{"formula": "Ga1 S1", "sg": "No. 58", "xc": "r²SCAN", "lattice constant a [angstrom]": 5.472, "b-axis lattice constant [angstrom]": 9.138, "unit-cell parameter c [angstrom]": 3.652}
{"formula": "Zr5In", "sg": "P-62m", "case": "Hf substituting for Zr (next to 2 In and 10 Zr), 1 in 30", "xc": "r²SCAN+SOC", "D(E) averaged from about 0.4 eV below to about 0.4 eV above EF [states/eV per atom]": 0.905}
{"formula": "Ag1 S2 Se1 Y4", "sg": "No. 10", "case": "neutral selenium-on-sulfur antisite defect (site 1 of 2), vs. pure elements, 32 atoms/cell", "xc": "r²SCAN", "energy of formation [eV]": 0.54}
{"formula": "La2 Mg1 O6 V1", "sg": "No. 148", "case": "neutral magnesium-on-lanthanum antisite defect, calculated in a cell of 30 atoms", "xc": "GGA-PBEsol", "D(E) averaged from about 0.4 eV below to about 0.4 eV above EF [states/eV per atom]": 0.367, "DOS spin polarization near EF [%]": 83.64, "total magnetization of the cell [Bohr magnetons]": 2, "highest spin moment of any atom [Bohr magnetons]": 0.650}
{"formula": "WRh5", "sg": "Amm2", "case": "(010) surface, 6.8 Å film", "xc": "r²SCAN", "specific surface energy [J m⁻²]": 2.87}
{"formula": "Ge1 Sb1 Te1", "sg": "No. 52", "case": "two-dimensional structure, 1 layer thick", "xc": "r²SCAN+D3(BJ)", "energy of cleavage [J m⁻²]": 0.32}
{"formula": "Hg1 Rb1 Sb1 Se3", "sg": "No. 14", "case": "(001)-oriented surface, film 8.4 angstroms in thickness", "xc": "r²SCAN", "ionisation energy [eV]": 4.64}
{"formula": "Au1 Cu2 Mg3 Y3", "sg": "No. 189", "case": "(10-10)-oriented surface, film 6.4 angstroms in thickness", "xc": "rev-vdW-DF2", "remark": "doubtful: it includes the strain energy of another functional's geometry", "specific surface energy [J m⁻²]": 1.28}
{"formula": "Cr2 Hf1", "sg": "No. 227", "case": "neutral vacancy on the chromium sublattice, Hf-rich limit, 24-atom supercell", "xc": "PET-OMAD-S (machine-learned potential)", "energy of formation [eV]": 2.68}
{"formula": "As4 P1 Sn5", "sg": "No. 139", "case": "(100)-oriented surface, film 6.0 angstroms in thickness", "xc": "r²SCAN", "remark": "doubtful: the cell's symmetry or starting geometry may have kept it from a lower structure", "average nearest-neighbor distance [angstrom]": 2.665, "film thickness (nucleus to nucleus) [angstrom]": 4.085, "minimum atomic pair distance r_min [angstrom]": 2.632}
{"formula": "Ga3 Pu1", "sg": "No. 166", "case": "aluminum substituting for gallium (site 2 of 2), 1 out of 24", "xc": "LDA", "D(E) averaged from about 0.4 eV below to about 0.4 eV above EF [states/eV per atom]": 1.289, "total magnetization of the cell [Bohr magnetons]": 0.010, "highest spin moment of any atom [Bohr magnetons]": 4.820}
{"formula": "Ba2 O6 Sn1 Ti1", "sg": "No. 225", "case": "phosphorus substituting for oxygen, 1 out of 24", "xc": "HLE17", "remark": "doubtful: the run may have ended in a false, metastable or unconverged electronic or spin state", "computed HOMO-LUMO energy gap ΔEHL [eV]": 0.000}
{"formula": "Al2 C3 Ga1 Mn3 Sc6", "sg": "No. 12", "xc": "GGA-PBEsol", "D(E) averaged from about 0.4 eV below to about 0.4 eV above EF [states/eV per atom]": 0.447, "mixing enthalpy with respect to P4/mmm Sc2MnGaC and P4/mmm Sc2MnAlC [meV/atom]": -1.192}
{"formula": "Ir4CoAl5", "sg": "P4/mmm", "case": "(110) surface, 6.3 Å film", "xc": "HSE12s", "computed band gap Eg [eV]": 0.00}
{"formula": "Al5 Ga1 Ni6", "sg": "No. 65", "case": "(010)-oriented surface, film 6.1 angstroms in thickness", "xc": "GGA-PBEsol", "remark": "doubtful", "D(E) averaged from about 0.2 eV below to about 0.2 eV above EF [states/eV per atom]": 0.483}
{"formula": "Co3 Ni2", "sg": "No. 166", "case": "(10-11)-oriented surface, film 4.2 angstroms in thickness", "xc": "GGA-PBEsol", "workfunction [eV]": 4.80}
{"formula": "Cd1 Cu2 Se3 Sn1 Te1", "sg": "No. 1", "xc": "HSE12s", "computed largest eigenvalue gap in the neighborhood of the Fermi level [eV]": 0.859, "computed HOMO-LUMO energy gap ΔEHL [eV]": 0.859}
{"formula": "Au14 Ge1 Mn1", "sg": "No. 38", "case": "neutral interstitial manganese, vs. pure elements, 32 atoms/cell", "xc": "MACE-MPA-0 (machine-learned potential)", "energy of formation [eV]": 1.52}
{"formula": "V2Ru", "case": "(0001) film, about 13 Å thick ({111} on the underlying cubic axes)", "xc": "GGA-PBEsol", "lattice constant a [angstrom]": 4.113, "average nearest-neighbor distance [angstrom]": 2.493, "distance between the outermost atomic planes [angstrom]": 11.99}
{"formula": "As7 In8 Sb1", "sg": "No. 115", "case": "neutral arsenic-on-indium antisite defect (next to 3 As and 1 Sb), vs. pure elements, 32 atoms/cell", "xc": "PET-OMAD-S+D3(BJ) (machine-learned potential)", "energy of formation [eV]": 1.44}
{"formula": "Pb2Cd2SnSe5", "sg": "R-3m", "xc": "r²SCAN", "average electron effective mass [m_e]": 0.19}
{"formula": "Rh4InSn6", "sg": "I-42m", "case": "(001) surface, 9.7 Å film", "xc": "r²SCAN", "average nearest-neighbor distance [angstrom]": 2.600, "film thickness (nucleus to nucleus) [angstrom]": 8.706, "minimum atomic pair distance r_min [angstrom]": 2.523}
{"formula": "Cd3 Hg4 S1 Te6", "sg": "No. 1", "case": "zinc substituting for mercury (site 2 of 4), 1 out of 8", "xc": "LDA", "remark": "doubtful: it includes the strain energy of another functional's geometry", "substitutional energy [eV]": -0.55}
{"formula": "Fe1 Mn1 Ni12 Pt2", "sg": "No. 123", "case": "neutral vacancy on the nickel sublattice (next to 2 Fe, 8 Ni and 2 Pt), vs. pure elements, 32 atoms/cell", "xc": "r²SCAN", "remark": "doubtful: it includes the strain energy of another functional's geometry", "energy of formation [eV]": 1.35}
{"formula": "Ag2 Cr2 Mn1 S6", "sg": "No. 12", "case": "(010)-oriented surface, film 5.1 angstroms in thickness", "xc": "r²SCAN", "remark": "doubtful: the run may have ended in a false, metastable or unconverged electronic or spin state", "ionisation energy [eV]": 5.33}
{"formula": "orthorhombic SrSnO3", "sg": "No. 62", "case": "sodium substituting for strontium, 1 out of 8", "xc": "GGA-PBEsol", "substitutional energy [eV]": 4.96}
{"formula": "NbVSi", "sg": "Pnma", "case": "(001) surface, 15.7 Å film", "xc": "N12", "D(E) averaged from about 0.2 eV below to about 0.2 eV above EF [states/eV per atom]": 0.627}
{"formula": "CuBC4N4", "sg": "P-43m", "case": "Al substituting for Cu, 1 in 4", "xc": "LDA", "computed largest eigenvalue gap in the neighborhood of the Fermi level [eV]": 2.421, "computed HOMO-LUMO energy gap ΔEHL [eV]": 0.000}
{"formula": "S1 Se5 Sn2 Ta1", "sg": "No. 8", "xc": "r²SCAN+D3(BJ)", "lattice constant a [angstrom]": 13.86, "b-axis lattice constant [angstrom]": 3.689, "unit-cell parameter c [angstrom]": 9.167}
{"formula": "Co3 Zn1", "sg": "No. 187", "case": "(11-20)-oriented surface, film 7.5 angstroms in thickness", "xc": "r²SCAN", "magnetization M [Bohr magnetons per atom]": 1.33}
{"formula": "C1 N5 Zr6", "sg": "No. 12", "case": "arsenic substituting for nitrogen (site 2 of 3), x_As = 20%", "xc": "r²SCAN", "D(E) averaged from about 0.4 eV below to about 0.4 eV above EF [states/eV per atom]": 0.278}
{"formula": "K3 Li4 Rb1 Te4", "sg": "No. 107", "xc": "HSE", "enthalpy of formation [eV/atom]": -1.20}